| Formula | Space group | Case | Theory | Remark | Result |
|---|---|---|---|---|---|
| Al8Cu3Ag2 (110) | No. 65 | 20.5 Å slab | optB86b-vdW | doubtful | electron work function 4.50 eV |
| BSF | Amm2 | Cl substituting for S, 1 in 8 | rVV10 | doubtful: the moment doesn't fit the electron count, so bands are partly filled on this k-mesh | net μ_spin per cell 0.558 μ_B; largest on-site spin moment 0.041 μ_B |
| FeHgC4N4S4 | No. 82 | Se at the S position, site fraction 1/8 | GGA-PBEsol | - | ΔE_sub 0.38 eV |
| theta-Ga2Cu | - | - | HSE06 hybrid DFT | - | DOS within ~0.2 eV of EF 0.202 states/eV per atom; Fermi-surface average of vF 13.91 10⁵ m/s |
| Nb2TiSi6 | No. 21 | - | r²SCAN+SOC | - | calculated E_gap 0.00 eV |
| Ni2Co (001) | No. 15 | 12.0 Å slab | r2SCAN meta-GGA | - | DOS within ~0.2 eV of EF 0.954 states/eV per atom; spin polarisation of the electronic states near the Fermi level -71.45 %; largest on-site spin moment 2.077 μ_B |
| Rh5CuAl6 | Immm | (001) surface, 12.8 Å film | r²SCAN+rVV10+SOC | - | calculated E_gap 0.00 eV |
| FeVTi2 | No. 123 | Ta at the vanadium position, site fraction 1/8 | HISS | - | DOS within ~0.4 eV of EF 0.467 states/eV per atom |
| LaAuO | R-3m | (11-20) surface, 4.1 Å film | HSE06 hybrid DFT | - | average nearest-neighbour interatomic distance 2.443 Å; film thickness t from the outermost nuclear positions 2.211 Å; shortest interatomic distance 2.216 Å |
| FeCuSr2O3S | No. 129 | Y at the Sr position (9-fold site), 25% Y-doped | r2SCAN meta-GGA | - | DOS within ~0.4 eV of EF 0.175 states/eV per atom; spin polarisation of the electronic states near the Fermi level -69.36 %; net μ_spin per cell 8.629 μ_B; largest on-site spin moment 3.595 μ_B |
| BaSi | Pnma | (010) surface, 6.1 Å film | GGA-PBEsol | - | average nearest-neighbour interatomic distance 2.861 Å; film thickness t from the outermost nuclear positions 4.535 Å; shortest interatomic distance 2.361 Å |
| Ca5PdAg4 | P4/mmm | (101) surface, 7.1 Å film | r2SCAN meta-GGA | - | DOS within ~0.2 eV of EF 0.444 states/eV per atom |
| SnInZn2Ba (100) | No. 129 | 4.6 Å slab | GGA-PBEsol | - | DOS within ~0.2 eV of EF 0.517 states/eV per atom |
| La2AsTe | P4/mmm | - | HSE06 hybrid DFT | - | DOS within ~0.4 eV of EF 0.364 states/eV per atom |
| Co3W (100) | No. 139 | 3.6 Å slab | GGA-PBEsol | - | average nearest-neighbour interatomic distance 2.350 Å; film thickness t from the outermost nuclear positions 1.961 Å; shortest interatomic distance 2.343 Å |
| BaCaCdAsBi (110) | No. 36 | 8.9 Å slab | r2SCAN meta-GGA | - | surface energy γ 0.70 J m-2 |
| AlV2C | - | thin film exposing the (11-20) face, roughly 7 angstroms thick, using the ordered phase's crystallographic axes, outermost aluminum atoms replaced by indium | GGA-PBEsol | - | average nearest-neighbour interatomic distance 2.133 Å; thickness d from the bottommost to the topmost atom 6.116 Å; minimum distance d_min from a substitution site to any atom in the rest of the slab 2.763 Å |
| InNa5O4 (100) | No. 59 | 11.0 Å slab | r2SCAN meta-GGA | - | CBM depth below vacuum 2.20 eV |
| Ni3Sb | No. 223 | neutral Sb vacancy, simulation box of 32 atoms | PBEsol+DMFT | - | max. long-lived d moment (PM state) 0.263 μ_B; largest unscreened (instantaneous) d-shell local moment 1.008 μ_B |
| CaZn2GaSi | I-4m2 | Cd substituting for Ga, 1 in 5 | r2SCAN meta-GGA | - | ΔE_sub 0.41 eV |
| BiPd5Se2 | No. 139 | 2D sheet, 1-layer | r²SCAN-L | - | electron work function 4.69 eV |
| TiBaSe3 | No. 156 | - | GGA-PBEsol | - | ΔHf -1.23 eV/atom |
| AgZrHf (100) | No. 129 | 4.6 Å slab | r2SCAN meta-GGA | - | electron work function 3.44 eV |
| TlBaSb (11-20) | No. 186 | 9.7 Å slab | r2SCAN meta-GGA | - | IP 3.49 eV |
| Ni2Ti6N | No. 12 | - | v2-sregTM | - | DOS within ~0.2 eV of EF 0.845 states/eV per atom |
| PtCaAs (11-20) | No. 187 | 6.3 Å slab | MVS | - | electron work function 4.09 eV |
| ScAlO3 perovskite | Pnma | Hf substituting for Al, 1 in 8 | MACE-MPA-0 (machine-learned potential) | - | ΔE_sub -0.91 eV |
| InNi2TiZrSb | No. 43 | - | r2SCAN meta-GGA | - | mean atomic volume 18.1 Å^3/atom |
| double perovskite TaAlCa2O6 | - | - | HSE06 hybrid DFT | - | cell parameter a 5.360 Å; length of lattice vector b 5.422 Å; c 9.297 Å; density ρ 5.769 g/cm³; average nearest-neighbour interatomic distance 2.008 Å; angle β between the conventional lattice vectors a and c 125.1 ° |
| AlWMoTa | No. 139 | - | r2SCAN meta-GGA | - | DOS within ~0.4 eV of EF 0.823 states/eV per atom; arithmetic mean of the Voigt and Reuss shear moduli 62.45 GPa; VRH Young's modulus 170.1 GPa; excess enthalpy over a mechanical mixture of P4/mmm Ta2WAl and P4/mmm Mo2WAl 52.56 meV per atom; Poisson's ratio from the Hill-averaged bulk and shear moduli 0.362; speed of sound (longitudinal, polycrystalline) 4.803 km s⁻¹ |
| Sr3GeO5 | No. 140 | In at the Ge position, site fraction 1/4 | TASK | - | net μ_spin per cell 1 μ_B; largest on-site spin moment 0.203 μ_B |
| Ru4AuAl5 | P4/mmm | (110) surface, 6.4 Å film | DFT-LDA | doubtful: it includes the strain energy of another functional's geometry | surface energy γ 2.43 J m-2 |